DFT results

According to r2SCAN+rVV10, P3121 GeO2(10-10) on Fm-3m Au(111) (remark: an idealized interface; this method failed its lab check) has a relaxed-ion interfacial 1/C of -1.7 m²/F and a ΔEOT in the static (relaxed-ion) limit of -0.6 Å.
According to r2SCAN+rVV10, Pca21 HfO2(100) on Fm-3m Ni(100) (remark: an idealized interface; this method failed its lab check) has a relaxed-ion interfacial 1/C of 0.9 m²/F and a ΔEOT in the static (relaxed-ion) limit of 0.3 Å.